Computed values

Within HSE06 on r2SCAN+rVV10 geometries, Al₀.₆₇Sc₀.₃₃N (wurtzite), Ga content 16.7% of cation sites (Al₂₄Sc₁₆Ga₈N₄₈ SQS (one configuration), (0001) film strained biaxially by +1%, homogeneous +P to -P or reverse switching through the layered hexagonal structure) is found to have a calculated band gap (at the transition state) of 2.71 eV.

anatase TiO2 with 2 La for Ti and 1 O vacancy in 16 formula units (lowest arrangement found, stress-free, space group P1) was studied in HSE06 on r2SCAN+rVV10 geometries (remark: not checked against measurements; the anatase cell is partly reconstructed; functionals give different space groups), where its calculated band gap equals 3.67 eV.

GaN (wurtzite), B content 16.7% of cation sites ((0001) film, +1% biaxial strain, one Ga₄₀B₈N₄₈ SQS, lowest-barrier unconstrained switching path found, 48 f.u.) was studied in HSE06 on r2SCAN+rVV10 geometries, where its calculated band gap (at the transition state) equals 3.52 eV.

Within HSE06 on r2SCAN+rVV10 geometries, Si-doped t-HfO₂ (P42/nmc, 6.25% Si on cation sites) (lattice-matched to the polar phase's (111) plane under -1% biaxial strain, own minimum-energy orientation, cation disorder from a single Hf₃₀Si₂O₆₄ SQS) (remark: not checked against measurements; the tetragonal cell is distorted, and is tetragonal only on average) is found to have a calculated band gap (counting any defect levels) of 6.26 eV.

a parallel bilayer of InSe in AbbA BccB stacking (at -2% biaxial strain, sites lettered from the bottom, anions in capitals) was studied in optB86b-vdW (remark: not checked against measurements), where its calculated band gap equals 1.34 eV.

monoclinic (P21/c) Hf0.5Zr0.5O2 with Yb on 6.25% of the cation sites and compensating vacancies on 1.56% of the O sites (stress-free, one quasi-random Hf15Zr15Yb2O63 cell) was studied in HSE06 on r2SCAN+rVV10 geometries (remark: not checked against measurements; 4f levels left out), where its calculated band gap (counting any defect levels) equals 4.94 eV.

the perovskite phase of NaTaO₃ (epitaxial (001) film at +3% misfit strain, monoclinic Cc) was studied in r2SCAN+rVV10 (remark: not checked against measurements), where its calculated band gap equals 3.25 eV.

Within DFT (LDA), oxygen-deficient antipolar Pbca HfO₂ with cation fractions of 3.12% Y and 3.12% Sc compensated by vacancies at 1.56% of the oxygen positions (0 GPa, Hf₃₀YScO₆₃ quasirandom supercell, single configuration) (remark: not checked against measurements) is found to have a calculated band gap (counting any defect levels) of 3.56 eV.

Within HSE06 on r2SCAN+rVV10 geometries, ZrO₂ in the monoclinic P21/c phase with cation-site fractions of 6.25% Al and 3.12% Ce and a compensating O-site vacancy fraction of 1.56% (0 GPa, Zr₂₉Al₂CeO₆₃ quasirandom supercell, single configuration) (remark: not checked against measurements) is found to have a calculated band gap (counting any defect levels) of 3.93 eV.

Within HSE06 on r2SCAN+rVV10 geometries, charge-compensated W-doped polar orthorhombic Hf₀.₅Zr₀.₅O₂ (Pca2_1) with W on 6.25% and vacancies on 3.12% of the cation sites (zero stress, single Zr₁₅Hf₁₄W₂O₆₄ SQS cell, homogeneous polarization switching with polar and spacer layers interchanged) (remark: another path to the same state is lower) is found to have a calculated band gap (at the transition state) of 4.13 eV.

monoclinic (P21/c) ZrO2 with Y on 12.5% of the cation sites and compensating vacancies on 3.12% of the O sites, with the dopants clustered on neighbouring sites (relaxed lattice, Zr₂₈Y₄O₆₂ simulation cell) was studied in HSE06 on r2SCAN+rVV10 geometries (remark: not checked against measurements), where its calculated band gap (counting any defect levels) equals 5.12 eV.

Within DFT (LDA), monoclinic (P21/c) Hf0.5Zr0.5O2 with Al on 6.25% of the cation sites and compensating vacancies on 1.56% of the O sites (clamped to the polar phase's (001) plane at +1% biaxial strain, in its own lowest orientation, one quasi-random Hf15Zr15Al2O63 cell) (remark: not checked against measurements) is found to have a calculated band gap (counting any defect levels) of 3.70 eV.

Within optB86b-vdW, a 5-layer stack of MoS2 in AbA BcB CaC AcA CaC stacking (stacking listed bottom to top, anions in uppercase) (remark: not checked against measurements) is found to have a calculated band gap of 0.97 eV.

Within DFT-r2SCAN, rs-AlN doped with 4.17 cation% Ti and 4.17 anion% C (0 GPa, Al₄₆Ti₂C₂N₄₆ quasirandom supercell, single configuration) (remark: the same calculation in HSE06 missed its lab check) is found to have a calculated band gap (counting any defect levels) of 2.35 eV.

Within HSE06 on r2SCAN+rVV10 geometries, a 5-layer stack of BN in Ab Ca Ab Bc Ca stacking (stacking listed bottom to top, anions in uppercase) (remark: not checked against measurements) is found to have a calculated band gap of 5.46 eV.

polar orthorhombic (Pca21) HfO2 with Cr on 6.25% of the cation sites and compensating vacancies on 1.56% of the O sites (stress-free, one quasi-random Hf30Cr2O63 cell) was studied in DFT-HSE06 (remark: not checked against measurements), where its calculated band gap (counting any defect levels) equals 4.47 eV.

orthorhombic antipolar Hf₀.₅Zr₀.₅O₂ (space group No. 61, Pbca) containing gallium on 6.25% of its cation sites and charge-balancing oxygen vacancies on 1.56% of its O sites (0 GPa, Hf₁₅Zr₁₅Ga₂O₆₃ quasirandom supercell, single configuration) was studied in HSE06 on r2SCAN+rVV10 geometries (remark: not checked against measurements), where its calculated band gap (counting any defect levels) equals 5.26 eV.

perovskite-type SrTiO₃ in which barium replaces 1 of the strontium atoms in 4 formula units ((001) film clamped to the lattice of SrRuO3, space group Pm) was studied in HSE06 on r2SCAN+rVV10 geometries (remark: not checked against measurements; for one orientation of the dopants), where its calculated band gap equals 3.40 eV.

polar orthorhombic (Pca21) HfO2 with Sc on 12.5% of the cation sites and compensating vacancies on 3.12% of the O sites (stress-free, one quasi-random Hf28Sc4O62 cell) was studied in HSE06 on r2SCAN+rVV10 geometries (remark: not checked against measurements), where its calculated band gap (counting any defect levels) equals 5.41 eV.

the perovskite phase of BaSnO₃ (stress-free, space group Pm-3m) was studied in HSE06 on r2SCAN+rVV10 geometries (remark: not checked against measurements), where its calculated band gap equals 2.63 eV.

monoclinic (P21/c) ZrO2 with Ti on 12.5% of the cation sites (clamped to the polar phase's (111) plane at 0% biaxial strain, in its own lowest orientation, one quasi-random Zr28Ti4O64 cell) was studied in DFT (LDA) (remark: not checked against measurements; the monoclinic phase is strongly distorted), where its calculated band gap (counting any defect levels) equals 3.22 eV.

layered hexagonal (held flat) AlN (clamped to the wurtzite phase's (0001) plane at +3% biaxial strain) was studied in HSE06 on r2SCAN+rVV10 geometries (remark: this method missed its lab check), where its calculated band gap equals 4.88 eV.

Within DFT-r2SCAN, centrosymmetric orthorhombic (Pbcn) Hf₀.₅Zr₀.₅O₂ with Y dopants on 12.5% and Ta dopants on 12.5% of the metal sites (0 GPa, Hf₁₂Zr₁₂Y₄Ta₄O₆₄ quasirandom supercell, single configuration) (remark: not checked against measurements) is found to have a calculated band gap (counting any defect levels) of 4.67 eV.

a (001) superlattice of perovskite SrTiO3 and SrSnO3 (1 and 1 cation planes in turn, stress-free, space group P1) was studied in r2SCAN+rVV10 (remark: not checked against measurements; its symmetry isn't settled), where its calculated band gap equals 2.64 eV.

AlN held in the flat h-BN-type structure with 8.33% cation substitution by indium arranged as complete [0001] columns (relaxed lattice, Al₄₄In₄N₄₈ simulation cell) was studied in DFT (LDA) (remark: the same calculation in HSE06 missed its lab check), where its calculated band gap (counting any defect levels) equals 2.87 eV.

Within DFT-HSE06, wurtzite AlN with 25% Mg and 25% Ge on the cation sublattice (0 GPa, Al₂₄Mg₁₂Ge₁₂N₄₈ quasirandom supercell, single configuration) (remark: this method missed its lab check) is found to have a calculated band gap (counting any defect levels) of 3.13 eV.

the perovskite phase of CaZrO₃ ((001) layer biaxially strained by -2%, P21/m space group) was studied in DD-PBE0 on r2SCAN+rVV10 geometries (remark: not checked against measurements), where its calculated band gap equals 6.08 eV.

Within DFT-r2SCAN, polar o-Hf₀.₇₅Zr₀.₂₅O₂ with 12.5% of the cations replaced by Al and 3.12% of the O sites left vacant as compensation (0 GPa, Hf₂₁Zr₇Al₄O₆₂ quasirandom supercell, single configuration) (remark: not checked against measurements) is found to have a calculated band gap (counting any defect levels) of 4.38 eV.

wurtzite GaN with 25% Sr and 25% Zr on the cation sublattice (0 GPa, Ga₂₄Sr₁₂Zr₁₂N₄₈ quasirandom supercell, single configuration) was studied in DFT-HSE06 (remark: this method missed its lab check), where its calculated band gap (counting any defect levels) equals 2.27 eV.

rutile TiO2 ((101) film strained 50% of the way to the lattice of RhO2, space group P21/c) was studied in DD-PBE0 on r2SCAN+rVV10 geometries (remark: not checked against measurements), where its calculated band gap equals 3.02 eV.

Within HSE06 on r2SCAN+rVV10 geometries, Mg-Ta codoped zincblende AlN with 25% and 12.5% of the cations replaced, respectively (0 GPa, Al₃₀Mg₁₂Ta₆N₄₈ quasirandom supercell, single configuration) (remark: this method missed its lab check) is found to have a calculated band gap (counting any defect levels) of 2.24 eV.

Within HSE06 on r2SCAN+rVV10 geometries, Ti-doped t-ZrO₂ (P42/nmc, 6.25% Ti on cation sites) (lattice-matched to the polar phase's (111) plane under +2% biaxial strain, own minimum-energy orientation, cation disorder from a single Zr₃₀Ti₂O₆₄ SQS) (remark: not checked against measurements; the tetragonal cell is distorted, and is tetragonal only on average) is found to have a calculated band gap (counting any defect levels) of 5.13 eV.